Calculated properties

| crystal | functional | least electron energy that displaces [keV] | energy of the Frenkel pair [eV] | barrier against return [eV] | pair's relaxation volume [Å³] |
|---|---|---|---|---|---|
| Tl primary knock-on atom in GaP strained by +1.5% | VASP (LDA) | 717 | 6.28 | 0.0562 | 0.293 |
| Cd knocked out of GaP | VASP (LDA) | 358 | 4.51 | 0.339 | -5.65 |